Within DFT-PBEsol, MgZnO2 [P3m1] (P3m1 order with 17% unlike pairs) (remark: doubtful: it includes the strain energy of another functional's geometry) is found to have a ΔE relative to the P3m1 ordered structure (33% unlike pairs) of 2.357 meV per atom.